First-principles data

compound; system; functional; remark; result
formation of Ti* and cyclo[CCHCHCHCHCH]* from Ti(cyclo[CCHCHCHCHCH])* on the Al₃Ti(110) surface terminated by Al atoms; -; rev-vdW-DF2; this method puts whole depositions too far uphill; reaction energy with each species adsorbed separately 1.56 eV
clean CoSi₂(111) surface with Si–Co–Si trilayer termination; "surface Co atom (bonded to 7 Si, and to Si of the adsorbate; 0.5 Å below the adsorbate-free surface's top heavy atom) beside intact adsorbed SiF2, coverage 0.91 per nm²"; PBEsol ΔSCF on r²SCAN+rVV10 geometries; its lab check passed, but had no case like this; Co 2p3/2 binding energy shift relative to the substrate peak 0.02 eV
bare ruthenium(0001); "reaction HfCp(NMe2)3 → Hf(C5H5)(NMe2)2* + NMe2* (HfCp(NMe2)3 = (cyclopentadienyl)tris(dimethylamido)hafnium) at a full inhibitor layer of trimethylamine (bound by NMe3 → C3H8N* + ½ H2; 3.2 per nm²), 1.57 nm² cell, gas at 10 Pa"; transition-state theory on optB88-vdW//r²SCAN+rVV10; "not checked against measurements; from a constrained structure, not a true saddle; the inhibitors move aside, over an unknown barrier; with estimated vibrations"; base-10 logarithm of the unimolecular rate constant from the adsorbed state in s⁻¹ at 250 °C -15.8
clean (001) surface of silicon with 2×1 periodicity; "reaction Ge2H6(g) → GeH3* + GeH3* (dissociative adsorption; the two halves go to facing atoms of two dimer rows) at whichever two nearby dimer atoms give the lowest path (bare Si and bare Si), 2.36 nm² cell"; RPBE//r²SCAN+rVV10; "not checked against measurements; a state with two lone dangling bonds may have a lower, spin-polarized form"; reaction energy ΔE, separated reactants → product -1.23 eV